First-principles data

PBEsol gives Ba substituting for Cs (site 1 of 2) in Cs3ReO4 in I-42m (1 in 12) a net spin magnetization integrated over the cell of 1 Bohr magnetons and a largest local magnetic moment (spin contribution) of 0.157 Bohr magnetons.
r2SCAN gives lead-site indium (site 2 of 2) in ordered Cs₁.₅Rb₀.₅CdPb in Pm, No. 6 (1 in 8) a net spin magnetization integrated over the cell of 1 Bohr magnetons and a largest local magnetic moment (spin contribution) of 0.131 Bohr magnetons.
r2SCAN gives Na substituting for Al in rhombohedral LaAlO3 in R-3c (1 in 8) a net spin magnetization integrated over the cell of 2 Bohr magnetons and a largest local magnetic moment (spin contribution) of 0.123 Bohr magnetons.
PBEsol gives a neutral nitrogen-site vacancy (site 2 of 3) in GaMnMg₂N₄ in Pmn2₁, No. 31 (32-atom cell) a net spin magnetization integrated over the cell of 9 Bohr magnetons and a largest local magnetic moment (spin contribution) of 2.064 Bohr magnetons.
r²SCAN+D3(BJ) gives tin-site rhenium in α-PbO2-type SnO₂ in Pbcn, No. 60 (1 in 8) a net spin magnetization integrated over the cell of 3 Bohr magnetons.
r2SCAN predicts that the neutral chlorine self-interstitial in MnPbAg₂Cl₆ in R-3, No. 148 (30-atom cell) has a net spin magnetization integrated over the cell of 14 Bohr magnetons and a largest local magnetic moment (spin contribution) of 4.552 Bohr magnetons.
SOGGA11 gives indium-site niobium in InAs (25% Nb) a net spin magnetization integrated over the cell of 0.000 Bohr magnetons and a largest local magnetic moment (spin contribution) of 0.000 Bohr magnetons.
r²SCAN+rVV10 predicts that N substituting for O (site 1 of 3) in BaTiV2O8 in C2/m (1 in 32) has a net spin magnetization integrated over the cell of 1 Bohr magnetons and a largest local magnetic moment (spin contribution) of 0.618 Bohr magnetons.
mBEEF predicts that Bi substituting for Mg in BaMgH4 in Cmcm (1 in 8) has a net spin magnetization integrated over the cell of 0.999 Bohr magnetons and a largest local magnetic moment (spin contribution) of 0.324 Bohr magnetons.
r²SCAN+rVV10 predicts that a neutral hydrogen-site vacancy in heterogenite-3R (HCoO₂) (64-atom cell) has a net spin magnetization integrated over the cell of 1 Bohr magnetons.
LDA gives Ti substituting for Bi (next to 6 Te) in Bi2Sb4Se3Te6 in P3m1 (1 in 6) (remark: doubtful: the moment doesn't fit the electron count, so bands are partly filled on this k-mesh) a net spin magnetization integrated over the cell of 0.784 Bohr magnetons and a largest local magnetic moment (spin contribution) of 0.653 Bohr magnetons.
r2SCAN predicts that a neutral indium-site vacancy (site 2 of 8) in ordered InAs₀.₃₇₅Sb₀.₆₂₅ in R3m, No. 160 (48-atom cell) (remark: doubtful: the moment doesn't fit the electron count, so bands are partly filled on this k-mesh) has a net spin magnetization integrated over the cell of 0.759 Bohr magnetons and a largest local magnetic moment (spin contribution) of 0.091 Bohr magnetons.
TASK predicts that copper-site manganese (site 2 of 2) in Cu₂Y₂Te in P-6m2, No. 187 (12.5% Mn) (remark: doubtful) has a net spin magnetization integrated over the cell of 6.012 Bohr magnetons.
optB88-vdW gives a neutral oxygen-site vacancy (site 2 of 6) in MnCrIn₂O₆ in P1, No. 1 (30-atom cell) a net spin magnetization integrated over the cell of 21 Bohr magnetons and a largest local magnetic moment (spin contribution) of 4.151 Bohr magnetons.
r2SCAN predicts that aluminum-site zinc (site 2 of 2) in Al₂ScB₃N₆ in Cm, No. 8 (1 in 6) has a net spin magnetization integrated over the cell of 1 Bohr magnetons and a largest local magnetic moment (spin contribution) of 0.167 Bohr magnetons.
BEEF-vdW gives gallium-site germanium in a sheet of AlGaSe₃ (1 in 6) a net spin magnetization integrated over the cell of 1 Bohr magnetons and a largest local magnetic moment (spin contribution) of 0.190 Bohr magnetons.
TM predicts that scandium-site tellurium in delafossite CuScO₂ in R-3m, No. 166 (1 in 7) has a net spin magnetization integrated over the cell of 0.999 Bohr magnetons and a largest local magnetic moment (spin contribution) of 0.324 Bohr magnetons.
SOGGA gives tellurium-site chromium (3-fold site) in beta-As₂Te₃ (1 in 21) (remark: doubtful: the moment doesn't fit the electron count, so bands are partly filled on this k-mesh) a net spin magnetization integrated over the cell of 3.193 Bohr magnetons and a largest local magnetic moment (spin contribution) of 3.156 Bohr magnetons.
LDA gives nitrogen-site phosphorus in H₄MnAs₃NS₆ in R3, No. 146 (1 in 4) a net spin magnetization integrated over the cell of 20 Bohr magnetons and a largest local magnetic moment (spin contribution) of 4.623 Bohr magnetons.
AM05 gives P substituting for Se in wurtzite MgSe in P63mc (1 in 24) a net spin magnetization integrated over the cell of 0.997 Bohr magnetons and a largest local magnetic moment (spin contribution) of 0.270 Bohr magnetons.
PBEsol predicts that Mn substituting for Si in MgSiO3 post-perovskite in Cmcm (1 in 6) has a net spin magnetization integrated over the cell of 3 Bohr magnetons and a largest local magnetic moment (spin contribution) of 2.644 Bohr magnetons.
PBEsol predicts that antimony-site tellurium (site 3 of 3) in ordered In₀.₅Ga₀.₅As₀.₂₅Sb₀.₇₅ in Pm, No. 6 (1 in 12) (remark: doubtful) has a net spin magnetization integrated over the cell of 0.329 Bohr magnetons and a largest local magnetic moment (spin contribution) of 0.024 Bohr magnetons.
r2SCAN predicts that As substituting for P in KH2CoPO5 in Pmn21 (1 in 4) has a net spin magnetization integrated over the cell of 12 Bohr magnetons and a largest local magnetic moment (spin contribution) of 2.652 Bohr magnetons.
r²SCAN+rVV10 predicts that Cd substituting for Li in LiIO3 in P3 (1 in 6) has a net spin magnetization integrated over the cell of 0.924 Bohr magnetons and a largest local magnetic moment (spin contribution) of 0.057 Bohr magnetons.
PBEsol gives a neutral oxygen-site vacancy (2-fold site) in Cr₂SrK₂O₈ in R-3m, No. 166 (52-atom cell) a net spin magnetization integrated over the cell of 2 Bohr magnetons.
r2SCAN predicts that lithium-site palladium in LiSb₃O₈ in P2₁/c, No. 14 (1 in 4) (remark: doubtful: the moment doesn't fit the electron count, so bands are partly filled on this k-mesh) has a net spin magnetization integrated over the cell of 1.798 Bohr magnetons and a largest local magnetic moment (spin contribution) of 1.350 Bohr magnetons.
r2SCAN gives silver-site lead in CrAgSrSe₃ in P2₁/m, No. 11 (1 in 4) a net spin magnetization integrated over the cell of 13 Bohr magnetons and a largest local magnetic moment (spin contribution) of 3.548 Bohr magnetons.
PBEsol predicts that Sr substituting for Rb in RbK2Bi in Fm-3m (1 in 8) (remark: doubtful: the moment doesn't fit the electron count, so bands are partly filled on this k-mesh) has a net spin magnetization integrated over the cell of 0.750 Bohr magnetons and a largest local magnetic moment (spin contribution) of 0.090 Bohr magnetons.
PBEsol predicts that lead-site gadolinium in rock salt PbSe (1 in 16) (remark: doubtful) has a net spin magnetization integrated over the cell of 6.875 Bohr magnetons and a largest local magnetic moment (spin contribution) of 6.877 Bohr magnetons.
r²SCAN+rVV10 gives selenium-site arsenic (site 2 of 3) in ordered W₀.₅Mo₀.₅Se₁.₅Te₀.₅ in P-6m2, No. 187 (1 in 18) (remark: doubtful) a net spin magnetization integrated over the cell of 0.221 Bohr magnetons and a largest local magnetic moment (spin contribution) of 0.038 Bohr magnetons.
HSE03 gives Co substituting for Mn (site 2 of 3) in VMn3Se6 in R3 (1 in 9) (remark: not the ground state) a net spin magnetization integrated over the cell of 38.11 Bohr magnetons and a largest local magnetic moment (spin contribution) of 4.041 Bohr magnetons.
r²SCAN+rVV10 gives lead-site indium in Ti₃PbO₇ in P2₁/m, No. 11 (1 in 4) a net spin magnetization integrated over the cell of 0.998 Bohr magnetons and a largest local magnetic moment (spin contribution) of 0.131 Bohr magnetons.